Computed values

r2SCAN gives a NY5(0001) slab (space group R-3m) an adsorption energy of H by r2SCAN of -1.43 eV, an adsorption energy of N by r2SCAN of -2.83 eV and an adsorption energy of H less that of N by r2SCAN of 1.408 eV.